Simulation summary

- otherwise H-covered 4H-SiC(000-1), reaction SiH3Cl(g) → SiH3* + Cl* (dissociative adsorption) at two neighbouring top atoms (bare C and bare C), 0.98 nm² cell: transition-state theory on r2SCAN+rVV10 (remark: this method missed its lab check on barriers; a spin crossing wasn't calculated; its electronic state is in doubt) log10 of the rate of crossing the barrier in s⁻¹ (from the gas at 1 Torr, per free site, 1100 °C) 1.6, log10 of the rate of crossing the barrier in s⁻¹ (from the gas at 1 Torr, per free site, 1350 °C) 1.8, log10 of the rate of crossing the barrier in s⁻¹ (from the gas at 1 Torr, per free site, 1600 °C) 2.0
- silyl-transfer reaction WF$_{6}$ + SiH$_{4}$ → W(SiH$_{3}$)F$_{5}$ + HF in the gas phase: ωB97M-V//ωB97X-D3(BJ) (remark: not checked against measurements) reaction enthalpy at 298 K 160.3 kJ/mol, Gibbs energy of reaction at 100 °C and 1 bar 147.4 kJ/mol, Gibbs energy of reaction at 200 °C and 1 bar 144.3 kJ/mol, Gibbs energy of reaction at 300 °C and 1 bar 140.9 kJ/mol, Gibbs energy of reaction at 400 °C and 1 bar 137.6 kJ/mol
- BH$_{2}$OC(CH$_{3}$)(CHC(CH$_{3}$)(O))/Pt(111): optB88-vdW//rev-vdW-DF2 (remark: the same calculation in rev-vdW-DF2 missed its lab check) adsorption energy (negative if bound) -0.51 eV, formation energy (against BH3(g), H2O(g), CH4(g) and H2(g)) 2.97 eV
- Ga-substituted AlN in the rocksalt structure (Ga cation-site fraction 16.7%), no applied stress, one SQS realization with cell contents Al$_{40}$Ga$_{8}$N$_{48}$: DFT-LDA lattice constant a 4.043 Å
- amorphous Si3N4 with 4.3 NH2 and 4.3 NH per nm², reaction N-H* + Ru(tmm)(CO)3 → N-Ru(CO)3(tmm·H)* (Ru(tmm)(CO)3 = tricarbonyl(trimethylenemethane)ruthenium) at a full inhibitor layer of benzotriazole (bound by benzotriazole + NH2* → C6H4N3* + NH3; 3.4 per nm²), less one molecule per cell,, 1.16 nm² cell, gas at 10 Pa: transition-state theory on ωB97M-V//r2SCAN+rVV10 (remark: not checked against measurements; from a constrained structure, not a true saddle; its edge-sharing tetrahedra may be unusually reactive; one patch of a glass that a learned potential made; the product can fall back, so it assumes a further step that takes 1 s; the slab has a lower form; the true top may be higher; with estimated vibrations) log10 of the net rate per site in s⁻¹, ignoring competing reactions (150 °C) -16.3, log10 of the net rate per site in s⁻¹, ignoring competing reactions (250 °C) -15.8, log10 of the net rate per site in s⁻¹, ignoring competing reactions (350 °C) -15.4
- wurtzite zinc oxide, substitutional cobalt impurity at the zinc site, ground-state structure at each charge state q: DD-r2SCAN (remark: not checked against measurements) transition level above valence band (+1/0) 1.44 eV, pressure coefficient of the transition level's height above the valence band (+1/0) -4 meV/GPa, pressure coefficient of the transition level's depth below the conduction band (+1/0) 19 meV/GPa
- one V atom on free-standing monolayer h-BN with a single N vacancy: rev-vdW-DF2 on r2SCAN+rVV10 geometries (remark: not checked against measurements; the top is a crossing of two electronic states; a trap on the path costs more to leave; from below, a trap on the path costs more to leave; assumes that the spin changes freely; leaving the opening costs more) barrier to pass through the sheet from where it lands (from above) 1.50 eV, barrier to pass through the sheet from where it lands (from below) 1.50 eV
- fourth transition state in the aqueous cleavage of the Si-Ge bond of Si(GeH3)F2-GeH3 (a cluster model of SiGe) by F⁻, 3 further explicit waters, etchant at 1 mol/L, associative path; at this point: 2 H transfers: B3LYP-D4/C-PCM Si-Ge distance (bond to the leaving group) 6.036 Å, magnitude of the imaginary frequency 488 cm-1